SiH2Cl2 on clean Re(0001), 0.95 intact molecules per nm² / rev-vdW-DF2 (remark: partly dissociated, with a bond stretched by over 18%; at best metastable, as a reacted form is lower in r2SCAN+rVV10) / shortest bond length between an Si atom of the adsorbate and an Re atom of the surface: 2.44 Å